Within r2SCAN+rVV10, α-PbO2-type TiO2 with 2 Al for Ti and 1 O vacancy in 12 formula units (lowest arrangement found, stress-free, space group P1) (remark: not checked against measurements; the α-PbO2-type cell's phonons weren't tested) is found to have a shortest lattice constant of 4.506 Å, a middle lattice constant of 4.890 Å, a longest lattice constant of 5.449 Å, a volume per formula unit of 30.01 Å³ and a largest displacement from an ideal site of 0.46 Å.
anatase TiO2 with 2 N for O and 1 O vacancy in 8 formula units (lowest arrangement found, stress-free, space group C2/m) was studied in r2SCAN+rVV10 (remark: not checked against measurements), where its shortest lattice constant equals 3.718 Å, its middle lattice constant equals 3.880 Å, its longest lattice constant equals 9.866 Å, its volume per formula unit equals 35.55 Å³ and its largest displacement from an ideal site equals 1.21 Å.